* lanthanum copper oxide (LaCu7O12) (Im-3, cubic): r2SCAN+U largest atomic moment 0.86 μB, magnetisation 0.00 T, size of the spin polarisation at Fermi level 0.00 %, lead of parallel spins over the best other order -145 meV per magnetic atom